Task: estimate the DFT (LDA) result for the (110) surface of indium antimonide (InSb) (11.6 Å thin film).
Answer: VBM depth below vacuum 4.6 eV
In the lab, it shows an ionisation energy of 4.84 eV (single crystal, (110) face, 1x1 surface).

Q: What does DFT-r2SCAN give for ordered Sc$_{0.5}$Al$_{0.5}$N (Pna2$_1$)?
A: The cell length a is 5.757 Å, the lattice parameter b is 6.757 Å, the c-axis length is 4.985 Å, the theoretical density is 3.423 g/cc, the mean nearest-neighbour distance is 1.933 Å and the minimum atomic pair distance r$_{min}$ is 1.876 Å.